Calculated properties

With M11-L, we obtain for trigonal Mg3Zn3S4Se2 (P3m1, trigonal) a reciprocal of the direction-averaged inverse hole effective mass of 0.607 m_0.